Computed values

Crystal; Symmetry; System; Functional; Remark; Result
an O vacancy near the interface of Hf0.5Zr0.5O2/SiO2 on Si(001); -; 2.6 Å into the amorphous SiO2 from interface 4, the lower (001) face of Si against SiO2, at a site bonded to 2 Si; TASK; "one site in one model; a metastable level in HSE06; includes a wider rearrangement of the stack; not converged with the cell's size; the same calculation in HSE06 missed its lab check"; transition level above valence band of Si (+2/+1) 0.68 eV
clean Ta(110) surface; -; "C atom (in CO; bonded to O, and to 4 Ta of the surface) of reacted W(CO)6 (split into C5O5W (on Ta) and CO (on Ta)), adsorbate coverage of 0.81 per nm²"; RPBE ΔSCF on r²SCAN+rVV10 geometries; "its lab check passed, but had no case like this; other products may be lower"; core-level C 1s binding energy (from the Fermi level, calibrated to one measured line) 284.15 eV
elemental silicon; -; Au at a substitutional site neighboring Sn at a substitutional site, q = 0, S = 1/2, approximate Cs symmetry; DFT-HSE06; -; "net spin on all the Au atoms 0.17 electrons; net spin on all the Si atoms 0.82 electrons; net spin on all the Sn atoms 0.00 electrons"
InN:Te (P6₃mc) with [Te] = 4.5×10²⁰ cm⁻³ (1.39% of N sites); -; neutral dopants in a periodic supercell, undoped r2SCAN lattice parameters, without SOC; LAK on r²SCAN geometries; the same calculation in HSE06 missed its lab check; "optical effective mass along c (undoped host with as many electrons in rigid bands) 0.307 m_e; optical effective mass perpendicular to c (undoped host with as many electrons in rigid bands) 0.334 m_e"
wurtzite AlN; P63mc; Li on Al's site next to a vacancy of N, charge 0, spin 1/2, about Cs symmetry, nucleus: Al with 4 N at 1.88 to 1.91 Å, 3.0 Å from the atom with the most spin, mean of 2 alike; r²SCAN on HSE06 geometries; -; "quadrupole coupling eQVzz/h of ²⁷Al -2.45 MHz; net spin on the atom (in its Voronoi cell) 0.003 electrons"
amorphous indium-zinc oxide (1:2 In:Zn); -; "O atom (bonded to 3 In and 1 Zn; 3.20 Å from the defect) at an O vacancy (charge +2; the missing O was bonded to 1 In and 3 Zn; nearest metals Zn at 1.6 Å, Zn at 2.2 Å, Zn at 2.2 Å, In at 3.2 Å and In at 3.3 Å)"; DFT-r2SCAN; "not checked against measurements; a learned potential made the glass; includes a lasting rearrangement of the glass; without the cell's charged background, about 0.2 eV higher per unit of positive charge; with the core hole its sign may differ"; "initial-state O 1s binding-energy shift (relative to its element's mean in the defect-free film) 0.07 eV; initial-state O 1s binding-energy shift (relative to the same atom without the defect) -0.15 eV"
nickel; Fm-3m, #225; open step along [11-2] on the (111) surface, non-reconstructed (465) vicinal slab, 1 ML step height, 12.2 Å terrace width; DFT-PBEsol; -; "lowering of the step energy by relaxation (per period) 99 meV; number of missing neighbours per period (within 2.94 Å, beyond the terraces') 4; step period 4.24 Å; step height 2.00 Å"
attack of HF2⁻, accompanied by NH4⁺, that cleaves the Al–N bond of Al(OH)2(H2O)-NHAl(OH)2(H2O) (a molecular model of AlN) in water; -; via initial addition of the incoming ligand to the metal, 1 M etchant as a preformed complex, 3 added explicit waters; PBE0-D3(BJ)/SMD//B3LYP-D4; "this method missed its lab check; the change with temperature is unreliable; the metal has fewer neighbors than in many solids, so may react far more easily than its film; the metal may hold too few waters; ωB97M-V's barriers on metals are below measured ones; forms with a further bridge, which can be much lower, were left out"; log10 of the Eyring rate per bond in s⁻¹ (80 °C, 1 mol/L of preassociated etchant) 5.1
clean W(110) surface; -; "N atom (bonded to 2 C and Zr, and to W of the surface; one of 2 alike) of intact adsorbed ZrCp(NMe2)3, adsorbate coverage of 0.88 per nm²"; RPBE ΔSCF on r²SCAN+rVV10 geometries; "not checked against measurements; partly dissociated, with a bond stretched by over 18%"; core-level N 1s binding-energy shift (relative to N bonded to 2 C and Zr in gaseous ZrCp(NMe2)3, a mean over 3 such atoms, after adding the adsorbate-free surface's work function) 0.65 eV
Sc in place of one Pd atom 2.3 Å below the Pd(111) surface; -; -; rev-vdW-DF2; -; "height of Sc above the clean surface's top atoms -2.15 Å; displacement of Sc from the lattice site 0.11 Å; distance from Sc to the nearest Pd 2.72 Å; Bader charge of Sc 1.55 e; largest displacement of a host atom 0.05 Å"
4H-carborundum; -; Ga atom occupying a Si lattice site neighboring a vacancy on the C sublattice, 4H structure, net charge -1, at the C position with 4 Si atoms 1.89 Å away and the Si position with 4 C atoms 1.89 to 1.90 Å away; DFT-r2SCAN; such values missed their lab check; initial-state C 1s binding-energy shift from the perfect crystal (one atom 3.9 Å from the defect's centre) -0.30 eV
h-BN; P63/mmc; O on N's site next to Si on B's site, at the measured lattice, charge -1, spin 1/2, about C1 symmetry, nucleus: Si with 2 N at 1.76 to 1.78 Å, part of the defect and with the most spin; DFT-HSE06; "this charge is never the stable one; the isotropic part lacks core polarization"; "isotropic ²⁹Si hyperfine coupling a -216 MHz; axial ²⁹Si hyperfine coupling b (A∥ = a + 2b) -68.2 MHz"
the reaction CuCl* + H* → Cu* + HCl* on Al/Cu-terminated η2-CuAl(001) (axes b < c < a); -; -; r²SCAN+rVV10//rev-vdW-DF2; "the same calculation in rev-vdW-DF2 missed its lab check; only an estimate, as no saddle converged; the top lies below the separated reactants or products"; activation barrier from the separately adsorbed reactants 1.98 eV
amorphous multicomponent oxide with In, Ga and Zn cations in a mole ratio of 1:3:2; -; Zn atom (bonded to 4 O at 1.94 to 2.10 Å), melt-quench model no. 6, without defects; r²SCAN with semicore states; "such values missed their lab check; a learned potential made the glass"; quadrupole coupling C_Q of ⁶⁷Zn 37.5 MHz
Al3Sc; Pm-3m; L12 structure, in tension along [211], other stresses relaxed; DFT-r2SCAN; -; "transverse strain (perpendicular to the load and to [01-1], at 1% tensile strain) -0.2 %; transverse strain (perpendicular to the load and to [01-1], at 2.5% tensile strain) -0.4 %; transverse strain (perpendicular to the load and to [01-1], at 5% tensile strain) -0.8 %; transverse strain (perpendicular to the load and to [01-1], at 7.5% tensile strain) -1.3 %; transverse strain (perpendicular to the load and to [01-1], at 10% tensile strain) -1.9 %; transverse strain (perpendicular to the load and to [01-1], at 12.5% tensile strain) -2.5 %"
ZnEt2 adsorbed on hydroxylated monoclinic ZrO2(001), with 7.5 bridging OH per nm²; -; not dissociated, surface concentration 0.93E14 cm-2; r²SCAN+rVV10; not checked against measurements; adsorption energy (negative if bound) -1.17 eV
sulfur on the oxygen site near the a-HfO2/1L-MoS2 interface; -; 5.5 Å deep in the a-HfO2 layer measured from interface 2, bonded to 3 Hf; HSE06+D3(BJ); "one site in one model; this method missed its lab check"; isotropic S-33 hyperfine coupling of the atom with the most spin (charge state +1) 41.0 MHz
bare Mo(110); -; band of the symmetric Mo-F stretch of F bonded to three Mo (one mode per cell) at the reacting site after the step WF6 → WF5* + F*, 1.1 nm² cell; rev-vdW-DF2; "such values missed their lab check in r2SCAN+rVV10; the product may have lower forms"; harmonic wavenumber 396 cm-1
alpha-aluminum(III) oxide; -; Ca atom occupying an Al lattice site neighboring a Mg atom occupying an Al lattice site, charge -1, spin 1/2, about C1 symmetry, nucleus: Al with 6 O at 1.82 to 1.98 Å, 1.92 Å from the atom with the most spin; r²SCAN on HSE06 geometries; the isotropic part lacks core polarization; "isotropic ²⁷Al hyperfine coupling a -14.7 MHz; axial ²⁷Al hyperfine coupling b (A∥ = a + 2b) 0.61 MHz"
Ni(CH2CHCH2)Cp adsorbed on Si-terminated NiSi2(111) precovered with 5.2 CH3 per nm²; -; 1.15 nm² cell; optB88-vdW//rev-vdW-DF2; the same calculation in rev-vdW-DF2 missed its lab check on clean surfaces; "formation energy (against Ni(CH2CHCH2)Cp(g)) -0.90 eV; change in adsorption energy from the clean surface (positive if weaker) 0.94 eV"
solid Ag(C8H23Si3)(C11H20N2) (C8H23Si3 has SMILES CC[Si-]([Si](C)(C)C)[Si](C)(C)C, C11H20N2 has SMILES CC(C)(C)n1[c-][n+](C(C)(C)C)cc1); -; molecular crystal, SG P-1, 2 f.u./primitive cell; rev-vdW-DF2; "this method missed its lab check on differences between like compounds; melting and decomposition are ignored; this method overstates metal-organics' vapor pressures, on average over tenfold; a very soft mode may overstate the entropy and pressure; this functional's sublimation energies depend on the pseudopotentials"; "log10 of the vapor pressure in Pa (150 °C) 0.5; log10 of the vapor pressure in Pa (200 °C) 2.5; log10 of the vapor pressure in Pa (250 °C) 4.1"
(2×1)-reconstructed Ge(100) surface with one OH/H pair on every dimer and all OH on the same side of the row; -; etch step (*Ge)2(*GeH)Ge(OH) + HBr(g) → (*Ge)2(*GeH)GeBr + H2O(g) (HBr replacing OH), Ge centre, initial d(Ge–O) = 1.80 Å, d(Ge–Ge) = 2.44, 2.45, 2.52 Å, breaking the bond initially 1.80 Å long, 1.28 nm² cell; HSE06-D3(BJ)//r²SCAN+rVV10; not checked against measurements; "reaction energy (from the separated reactants to the separated products) -0.93 eV; reaction energy (from the separated reactants to the adsorbed products, before desorption) -1.50 eV; desorption energy of the gaseous product 0.57 eV"
a 5-layer stack of InSe in AbbA BccB CaaC BccB CaaC stacking; -; sites lettered from the bottom, anions in capitals; r²SCAN+rVV10; not checked against measurements; "valence band maximum relative to the vacuum above (at 0.09 of the way from Γ to M) -5.675 eV; share of the valence band maximum on layer 1 from the bottom 10 %; share of the valence band maximum on layer 2 from the bottom 24 %; share of the valence band maximum on layer 3 from the bottom 31 %; share of the valence band maximum on layer 4 from the bottom 25 %; share of the valence band maximum on layer 5 from the bottom 10 %"
the aqueous cleavage of the Mo-O bond of MoO2(OH)-OMoO2OH (a cluster model of MoO3) by water; -; 1 further explicit water, in pure water, hydrolysis; ωB97M-V/C-PCM//B3LYP-D4; "this method missed its lab check; the change with temperature is unreliable; the metal has fewer neighbors than in many solids, so may react far more easily than its film; the metal may hold too few waters; ωB97M-V's barriers on metals are below measured ones; forms with a further bridge, which can be much lower, were left out"; "log10 of the Eyring rate per bond in s⁻¹ (80 °C, in pure water) 5.6; log10 of the Eyring rate per bond in s⁻¹ (160 °C, in pure water) 6.7"
Si3N4; -; recoiling N atom, β-Si3N4 structure, on a threefold axis, bonded to 3 Si, 182-atom cell at 0 K, kicked along [-0.96 1 -0.04 0.97], 15° from pointing at a bonded neighbour, on a line that passes 0.5 Å from the Si atom 1.7 Å ahead, one trajectory after a recoil of 42.8 eV; RPBE on r²SCAN geometries; not checked against measurements; energy stored in the relaxed damage 8.27 eV
zinc-blende GaAs; F-43m; As on Ga's site next to S on As's site, charge +1, atom: S with 3 Ga at 2.35 to 2.36 Å, part of the defect; DFT-r2SCAN; -; Bader charge of S (ground state) -0.88 e
CH3NCHC(CH2)OH adsorbed on Ni/Si-terminated NiSi(010) (axes b < a < c); -; -; optB88-vdW//rev-vdW-DF2; the same calculation in rev-vdW-DF2 missed its lab check; "adsorption energy (negative if bound) -2.68 eV; formation energy (against CH4(g), H2O(g), NH3(g) and H2(g)) 3.06 eV"
uncovered (110) surface of SnO2 with the rutile structure; -; ordered monolayer of the phosphonic acid C6H2F5O3P (R-PO(OH)2 → RPO3H* + H*, R = pentafluorophenyl, H* on a surface anion), 2.33 molecules per square nanometre, with 1 in the computational cell; optB88-vdW on rev-vdW-DF2 geometries; "not checked against measurements; sensitive to the slab's thickness; protons moved, so the layer isn't quite the equation's product"; reaction energy per molecule (from the uncoated surface and the gas, negative if favourable) -4.23 eV
hexagonal lanthanum sesquioxide; -; Zr atom occupying a La lattice site neighboring the O self-interstitial, charge +2, spin 1/2, about C1 symmetry, nucleus: La with 8 O at 2.30 to 2.88 Å, 2.88 Å from the atom with the most spin; PBEsol on HSE06 geometries; -; net spin on the atom (in its Voronoi cell) -0.002 electrons
hafnium(IV) oxide; Pca21, #29; La atom occupying a Hf lattice site, charge 0, spin 1/2, about C1 symmetry, nucleus: Hf with 7 O at 2.02 to 2.25 Å, 2.1 Å from the atom with the most spin, mean of 2 alike; PBEsol on HSE06 geometries; "a lower, rearranged state exists; the electron may be partly the host's own; the isotropic part lacks core polarization"; "isotropic ¹⁷⁷Hf hyperfine coupling a -16.1 MHz; axial ¹⁷⁷Hf hyperfine coupling b (A∥ = a + 2b) -0.75 MHz"
GeSi3; P-4m2; Ir on Ge's site, an ordered alloy; DD-RSH-CAM; this method missed its lab check on levels; emission width at 300 K (hole capture at charge 0) 0.20 eV
zinc monoxide; -; N atom occupying an O lattice site neighboring a Na atom occupying a Zn lattice site, charge +2, spin 1, about C1 symmetry, nucleus: Na with 3 O at 2.13 to 2.21 Å and 1 N at 2.77 Å, part of the defect, 2.77 Å from the atom with the most spin; r²SCAN on HSE06 geometries; the isotropic part lacks core polarization; "isotropic ²³Na hyperfine coupling a 4.14 MHz; axial ²³Na hyperfine coupling b (A∥ = a + 2b) 1.26 MHz"